Computed values

## Hf$_2$NbSn (Cmcm)
r2SCAN results
Debye temperature from elastic constants: 264.0 K

## AgNa$_4$Cl$_5$ (Immm), constrained to the KNa$_4$Cl$_5$ lattice
HSE06 results
Debye temperature from elastic constants: 206.0 K